Simulation summary

CdRb2F2Cl2 (No. 139) / HSE / computed band gap: 5.30 eV
MgTi2Au3 (P4/mmm) / HSE (remark: without LO-TO splitting) / highest zone-center phonon frequency: 235 cm⁻¹